Compound; Space group; Case; Method; Surface formation energy [J/m²]
La2AgCu (1 0 0) surface; Pmn2_1, orthorhombic; 9.4-Å-thick slab; SevenNet-0 (machine-learned potential); 0.65